rhombohedral Na3SbSeS3 (R3c, #161)
functional: r2SCAN
high-frequency relative permittivity: 4.58

Sr2Si(CN2)4 (I-42m)
functional: r2SCANh
high-frequency relative permittivity: 3.05
lowest zone-centre optical mode frequency: 79 cm⁻¹
highest Γ-point phonon frequency including LO–TO splitting: 2307 cm⁻¹

orthorhombic La2MgO4 (Pbcm, #57)
functional: r2SCAN
high-frequency relative permittivity: 4.24
lowest zone-centre optical mode frequency: -62 cm⁻¹
highest Γ-point phonon frequency including LO–TO splitting: 650 cm⁻¹

triclinic TlScZr3Ti4O16 (P1, #1)
functional: r2SCANh
high-frequency relative permittivity: 3.51
lowest zone-centre optical mode frequency: 24 cm⁻¹
highest Γ-point phonon frequency including LO–TO splitting: 865 cm⁻¹